DFT results

Rb2Na2GeS4 (space group C2/c, No. 15) | r²SCAN+rVV10 | electron mass (at 5° from a): 0.33 m_e | electron mass (at 5° from the normal to the ab plane): 0.45 m_e | electron mass (along b): 0.52 m_e
InGaN2 (space group Pmc21) | r²SCAN | electron mass (along a): 0.11 m_e | electron mass (along c): 0.11 m_e | electron mass (along b): 0.11 m_e
CaSc2Po4 (space group P2/m) | r²SCAN+rVV10 | electron mass (along b): 0.29 m_e | electron mass (along [101]): 0.37 m_e | electron mass (at 2° from [10−1]): 4.0 m_e
K3CuH4 (space group Pmmn) | r²SCAN | electron mass (along b): 0.69 m_e | electron mass (along c): 0.71 m_e | electron mass (along a): 0.79 m_e
CaYCuS3 (space group Pnma, No. 62) | r²SCAN | electron mass (along b): 0.40 m_e | electron mass (along a): 1.1 m_e | electron mass (along c): 1.2 m_e
GaZrF5 (space group C2/c) | r²SCAN | electron mass (along c): 1.6 m_e
C6H8F5NS (space group P-1, No. 2) | r²SCAN+rVV10 | electron mass (along c): 2.5 m_e | electron mass (at 10° from the normal to the bc plane): 10 m_e
KPbCuCl6 (space group C2, No. 5) | r²SCAN+rVV10 | electron mass (along b): 9.2 m_e | electron mass (at 11° from [101]): 12 m_e | electron mass (at 7° from [10−1]): 27 m_e
RbBi3O4Br2 (space group Amm2, No. 38) | r²SCAN | electron mass (along a): 0.36 m_e | electron mass (along b): 0.37 m_e | electron mass (along c): 47 m_e
Na3MoBr7 (space group Cm, No. 8) | r²SCAN+U+rVV10 | electron mass (along b): 6.1 m_e | electron mass (along a): 9.0 m_e
Sr2ErNpN4 (space group P2/m, No. 10) | r²SCAN | electron mass (along b): 0.30 m_e | electron mass (at 6° from [101]): 0.46 m_e | electron mass (at 9° from [10−1]): 1.2 m_e
Na2CuSi4O10 (space group P-1, No. 2) | r²SCAN | electron mass (along a): 7.4 m_e | electron mass (at 10° from c): 42 m_e